{"formula": "model Ru native oxide: disordered RuO2 overlayer on Ru(0001), 3.8 OH per nm²", "case": "bis(ethylcyclopentadienyl)ruthenium adsorbed on a full inhibitor layer of butanethiol (bound by BuSH + OH* → C4H9S* + H2O; 3.8 per nm²), 1.57 nm² cell", "xc": "r2SCAN+rVV10", "remark": "one patch of a glass that a learned potential made", "shortest distance from the molecule's H to an inhibitor's S [Å]": 2.83, "height of the precursor's Ru above the undisturbed layer's top heavy atom [Å]": 0.2, "net Bader charge of the adsorbed molecule [e]": 0.00}